[r2SCAN] La₈Ru₃Rh₂ (No. 12): per-atom electron population of the occupied La(5d) states = 2.0, EF-referenced center of mass of the occupied La 5d partial DOS = -1.87 eV, per-atom electron population of the occupied La(4f) states = 0.2, EF-referenced center of mass of the occupied La 4f partial DOS = -1.80 eV, per-atom electron population of the occupied Ru(4d) states = 7.5, EF-referenced center of mass of the occupied Ru 4d partial DOS = -1.87 eV